First-principles data

SrInAlTe4 (space group P4/nbm) | GGA-PBEsol | hole effective mass (harmonic mean over directions) 0.545 m_0 | G_H 14.79 GPa | modulus of elasticity (Hill average) 37.10 GPa | elastic tensor component C11 39.53 GPa | elastic tensor component C12 17.14 GPa
RbAg2AuSe2 (space group C2/m) | GGA-PBEsol | hole effective mass (harmonic mean over directions) 0.456 m_0 | G_H 8.27 GPa | modulus of elasticity (Hill average) 20.74 GPa | maximum zone-centre phonon frequency ω_max of the modelled cell 263.0 1/cm | ΔE_mix vs. P-3m1 RbAg3Se2 and P-3m1 RbAu3Se2 -12.30 meV atom⁻¹ | Poisson's ratio from the Hill-averaged bulk and shear moduli 0.254
Li2BaSrSb2 (space group P-3m1) | TASK | hole effective mass (harmonic mean over directions) 0.300 m_0
Cs2GeI4 (space group I4/mmm) | r²SCAN | hole effective mass (harmonic mean over directions) 0.139 m_0
FrAgSnCl4F2 (space group C2) | SOGGA | hole effective mass (harmonic mean over directions) 3.069 m_0
CdZn4Se4Te (space group Imm2) | r²SCAN | hole effective mass (harmonic mean over directions) 0.562 m_0
PbAt2 (space group P6_3mc), ultrathin sheet, 1 layer | mBEEF | hole effective mass (harmonic mean over directions) 1.021 m_0
Cs2CaSe2 (space group Ibam) | r²SCAN | hole effective mass (harmonic mean over directions) 1.223 m_0